r2SCAN meta-GGA predicts that Zr2Sc4Si3B3Se3 (P-62m) has a modulus of rigidity (G) of 100 GPa and an elastic modulus of 240 GPa.

r2SCAN+rVV10 gives NbTlSe3 (P21/c) a modulus of rigidity (G) of 18 GPa and an elastic modulus of 46 GPa.

DFT (PBEsol) gives V2Au3N (P-3m1) a modulus of rigidity (G) of 57 GPa and an elastic modulus of 155 GPa.

r2SCAN+rVV10 predicts that Hg2MgCs2Te4 (I222) has a modulus of rigidity (G) of 10 GPa and an elastic modulus of 26 GPa.

r2SCAN meta-GGA gives LiNbO2 (R3m) a modulus of rigidity (G) of 83 GPa and an elastic modulus of 213 GPa.

r2SCAN+rVV10 predicts that Po2Te3 (P3121) has a modulus of rigidity (G) of 17 GPa and an elastic modulus of 44 GPa.

r2SCAN meta-GGA gives MnRbN2 (Fd-3m) a modulus of rigidity (G) of 44 GPa and an elastic modulus of 119 GPa.

r2SCAN+rVV10 gives Tl3Ge3S2 (P-3m1) a modulus of rigidity (G) of 19 GPa and an elastic modulus of 47 GPa.

r2SCAN meta-GGA gives Sr2OI2 (Ibam) a modulus of rigidity (G) of 10 GPa and an elastic modulus of 28 GPa.

r2SCAN meta-GGA predicts that LiBiS2 (Fd-3m) has a modulus of rigidity (G) of 26 GPa and an elastic modulus of 66 GPa.

r2SCAN meta-GGA gives Ca2TeF2 (P-3m1) a modulus of rigidity (G) of 28 GPa and an elastic modulus of 72 GPa.

r2SCAN+rVV10 gives Ir6Ga2B (I4/m) a modulus of rigidity (G) of 81 GPa and an elastic modulus of 224 GPa.

r2SCAN meta-GGA gives NiCoTaHfSi2 (R3m) a modulus of rigidity (G) of 110 GPa and an elastic modulus of 277 GPa.

r2SCAN meta-GGA predicts that Bi2InCsSb2 (Pnma) has a modulus of rigidity (G) of 12 GPa and an elastic modulus of 30 GPa.

r2SCAN meta-GGA gives Li2Ba3ZrP4O16 (P-1) a modulus of rigidity (G) of 28 GPa and an elastic modulus of 74 GPa.

r2SCAN meta-GGA gives Sc6RuN4 (I4/mmm) a modulus of rigidity (G) of 106 GPa and an elastic modulus of 263 GPa.